Q: What does HSE06 give for substitutional gallium on the aluminum site next to substitutional lithium on the aluminum site (Ga_{Al}–Li_{Al}) in 2H-AlN (charge 0, spin 1, about Cs symmetry, nucleus: Al with 4 N at 1.87 to 1.92 Å, 1.92 Å from the atom with the most spin) (remark: the isotropic part lacks core polarization)?
A: The ²⁷Al isotropic hyperfine coupling constant is -11.9 MHz and the ²⁷Al dipolar hyperfine coupling b (A∥ = a_iso + 2b) is 0.63 MHz.

Task: estimate the DD-PBE0 on HSE06 geometries result for substitutional vanadium on the aluminum site in corundum (Al2O3) (charge +1, spin 1/2, about C1 symmetry, nucleus: Al with 6 O at 1.84 to 1.98 Å, 3.55 Å from the atom with the most spin) (remark: the isotropic part lacks core polarization).
Answer: ²⁷Al isotropic hyperfine coupling constant 6.78 MHz and ²⁷Al dipolar hyperfine coupling b (A∥ = a_iso + 2b) 1.00 MHz

Task: estimate the r²SCAN on HSE06 geometries result for Al on Zr's site next to Cl on O's site in monoclinic ZrO2 (space group P21/c) (charge +1, spin 1/2, on the O site with 3 Zr at a mean 2.09 Å, about C1 symmetry, nucleus: Al with 5 O at 1.81 to 2.04 Å and 1 Cl at 2.31 Å, part of the defect, 3.16 Å from the atom with the most spin) (remark: this charge is never the stable one; the isotropic part lacks core polarization).
Answer: ²⁷Al isotropic hyperfine coupling constant 0.80 MHz and ²⁷Al dipolar hyperfine coupling b (A∥ = a_iso + 2b) 0.52 MHz